HSE06 gives C on N's site next to C on N's site in Si2N2O [Cmc21] (charge -1, spin 1/2, about C1 symmetry, nucleus: Si with 1 O at 1.64 Å, 2 N at 1.74 to 1.75 Å and 1 C at 1.76 Å, 4.47 Å from the atom with the most spin) (remark: the isotropic part lacks core polarization) a ²⁹Si A-tensor principal component of least magnitude of -13.9 MHz, an intermediate-magnitude principal value of the ²⁹Si hyperfine tensor of -14.8 MHz and a largest-magnitude principal value of the ²⁹Si hyperfine tensor of -23.0 MHz. HSE06 predicts that a defect pair of chlorine substituting for carbon and vanadium substituting for silicon in 4H-silicon carbide (4H polytype, charge +1, spin 3/2, on the quasi-cubic site of C and the quasi-cubic site of Si, about Cs symmetry, nucleus: Si with 4 C at 1.88 to 1.90 Å, 5.62 Å from the atom with the most spin) (remark: the isotropic part lacks core polarization) has a ²⁹Si A-tensor principal component of least magnitude of -27.6 MHz, an intermediate-magnitude principal value of the ²⁹Si hyperfine tensor of -27.6 MHz and a largest-magnitude principal value of the ²⁹Si hyperfine tensor of -29.6 MHz. HSE06 predicts that a defect pair of substitutional indium and interstitial nickel in silicon (charge 0, spin 1/2, about Cs symmetry, nucleus: Si with 3 Si at 2.33 to 2.35 Å, 1 Ni at 2.35 Å and 1 In at 2.68 Å, 2.35 Å from the atom with the most spin, mean of 2 alike) (remark: the isotropic part lacks core polarization) has a ²⁹Si A-tensor principal component of least magnitude of 4.61 MHz, an intermediate-magnitude principal value of the ²⁹Si hyperfine tensor of 7.43 MHz and a largest-magnitude principal value of the ²⁹Si hyperfine tensor of -29.3 MHz. HSE06 predicts that gold substituting for silicon in zinc blende Si0.5Ge0.5 [F-43m, No. 216] (an ordered alloy, charge 0, spin 1/2, about Cs symmetry, nucleus: Si with 4 Ge at 2.39 to 2.40 Å, 4.64 Å from the atom with the most spin, mean of 2 alike) (remark: not the lowest state that a search found; the ground state is unsure; sensitive to the k-mesh; rough, as it's sensitive to the k-mesh; the isotropic part lacks core polarization) has a ²⁹Si A-tensor principal component of least magnitude of -10.5 MHz, an intermediate-magnitude principal value of the ²⁹Si hyperfine tensor of -10.9 MHz and a largest-magnitude principal value of the ²⁹Si hyperfine tensor of -20.1 MHz. HSE06 gives Os on Si's site in beta-Si3N4 [P63/m] (charge +1, spin 1/2, about Cs symmetry, nucleus: Si with 4 N at 1.71 to 1.73 Å, 3.02 Å from the atom with the most spin, mean of 2 alike) (remark: the isotropic part lacks core polarization) a ²⁹Si A-tensor principal component of least magnitude of 3.24 MHz, an intermediate-magnitude principal value of the ²⁹Si hyperfine tensor of 4.72 MHz and a largest-magnitude principal value of the ²⁹Si hyperfine tensor of 5.34 MHz. HSE06 gives a defect pair of fluorine substituting for oxygen and antisite silicon on the hafnium sublattice in zircon-type hafnium silicate (charge 0, spin 1/2, about C1 symmetry, nucleus: Si with 3 O at 1.70 to 1.75 Å, part of the defect and with the most spin) (remark: the isotropic part lacks core polarization) a ²⁹Si A-tensor principal component of least magnitude of -2312 MHz, an intermediate-magnitude principal value of the ²⁹Si hyperfine tensor of -2314 MHz and a largest-magnitude principal value of the ²⁹Si hyperfine tensor of -2476 MHz. HSE06 gives a defect pair of silicon substituting for hafnium and yttrium substituting for hafnium in o-hafnia [Pca21, No. 29] (charge 0, spin 1/2, about C1 symmetry, nucleus: Si with 4 O at 1.67 to 1.71 Å, part of the defect, 2.77 Å from the atom with the most spin) (remark: a lower, rearranged state exists; the electron may be partly the host's own; the isotropic part lacks core polarization) a ²⁹Si A-tensor principal component of least magnitude of 1.41 MHz, an intermediate-magnitude principal value of the ²⁹Si hyperfine tensor of 2.53 MHz and a largest-magnitude principal value of the ²⁹Si hyperfine tensor of 2.57 MHz.